{"compound": "BaPbH6", "space_group": "R-3m", "system": "at a pressure of 16 GPa", "method": "WC", "remark": "doubtful", "density of electronic states g(E) within roughly 0.2 eV on either side of the Fermi level [states/eV per atom]": 0.013}
{"compound": "HgZn7S6Te2", "space_group": "P3m1", "method": "optB88-vdW", "average volume per atom [Å³/atom]": 24}